Computed values

Si(001) with an overlayer of HfO₂, added B atom (bonded to 1 O at 1.36 Å and 2 Si at 2.08 Å; 0.9 Å into the Si from the interface) at a Si dangling bond (backed by two Si and one O) with B in place of the Si (charge 0; 0.9 Å into the Si from the interface) in a stack | HSE06 ΔSCF (remark: atoms' shifts narrowly missed their lab check; one small model of the interface) | Si-VBM-referenced B 1s binding energy Eb with single-line calibration to experiment 189.81 eV